| formula | space group | case | method | remark | result |
|---|---|---|---|---|---|
| indium arsenide | F-43m, no. 216 | (111) coherent twin boundary, rotation twin, 2% biaxial tensile strain in the plane | r2SCAN meta-GGA | - | dilatation normal to the fault plane 0.011 Å; fault-induced potential step ΔV (electron potential energy), crossing towards the cation face 0.021 eV |
| midway position of the rigid shift by 1/6[11-2] across (111) in a random face-centred cubic Al0.917Ge0.083 alloy | - | solute atoms not allowed to segregate | r2SCAN meta-GGA | rough | normal expansion of the fault 0.12 Å |
| yttrium | P63/mmc, no. 194 | (0001) I2 intrinsic stacking fault | r2SCAN meta-GGA | rough | dilatation normal to the fault plane 0.12 Å |
| zinc sulfide | F-43m, no. 216 | (110) antiphase boundary, laterally displaced from the ideal geometry, in-plane biaxial strain ε = −2% | r2SCAN meta-GGA | - | dilatation normal to the fault plane 0.114 Å |
| carbon | Fd-3m, no. 227 | (111) coherent twin boundary, ε∥ = −2% (biaxial, in-plane, tension positive) | r2SCAN meta-GGA | - | dilatation normal to the fault plane 0.024 Å |
| gallium nitride | F-43m, no. 216 | (112) antiphase boundary, rigidly shifted along the boundary plane from the ideal structure, averaged over two inequivalent boundaries | r2SCAN meta-GGA | - | dilatation normal to the fault plane 0.23 Å |
| gallium antimonide | F-43m, no. 216 | (111) coherent twin boundary, rotation twin, n = 2×10²⁰ cm⁻³ | r2SCAN meta-GGA | - | dilatation normal to the fault plane 0.008 Å |
| intrinsic fault in the (111) stacking of a random fcc Cu0.917Pd0.083 alloy | - | solute atoms not allowed to segregate | r2SCAN meta-GGA | rough | normal expansion of the fault 0.02 Å |
| BeO | P63mc | I1 stacking fault on (0001), under 3% compressive strain along the plane's normal, counting the work against that constant stress | r2SCAN meta-GGA | - | dilatation normal to the fault plane 0.008 Å; fault-induced potential step ΔV (electron potential energy), crossing towards the cation face -0.183 eV |
| zinc telluride | F-43m, no. 216 | (111) intrinsic stacking fault, 3% out-of-plane tensile strain, with work against the resulting constant stress counted in the energy | r2SCAN meta-GGA | - | dilatation normal to the fault plane 0.025 Å; fault-induced potential step ΔV (electron potential energy), crossing towards the cation face -0.013 eV |
| germanium | Fd-3m, no. 227 | (111) intrinsic stacking fault, hole concentration 2×10²⁰ cm⁻³ | r2SCAN meta-GGA | - | dilatation normal to the fault plane 0.055 Å |
| Si | Fd-3m | intrinsic stacking fault on (111), with 10×10²⁰ free holes per cm³ | r2SCAN meta-GGA | - | dilatation normal to the fault plane 0.04 Å |